DFT results

Ca₃Nb₂O₈ (C2/m, monoclinic) / vdW-DF-C09 (remark: doubtful: it relaxed to a cell whose proportions differ from the given one's by over 8%) / formation enthalpy -3.1 eV atom⁻¹
MoRu (Pmmn, orthorhombic) / MACE-MPA-0 (machine-learned potential) / formation enthalpy 0.1 eV atom⁻¹